Tl5O2 (thallium oxide) (space group P-3m1, trigonal) / r2SCAN, from the optical spectrum / plasma frequency of the Drude term: 3.67 eV